With HSE06, we obtain for CdSiP2 chalcopyrite (+0.5% uniaxial strain along [100]) a calculated lowest direct bandgap of 1.995 eV, a total energy per atom referenced to zero strain of 0.141 meV/atom and an axial stress under uniaxial loading (tensile positive) of 0.428 GPa. In the lab, unstrained CdSiP2 (chalcopyrite, I-42d) shows a smallest direct gap of 2.71 eV (90 K, thermoreflectance).
With r²SCAN, we obtain for Ba3Na3AsSb2 (P-62m) a formation enthalpy of -1.06 eV per atom.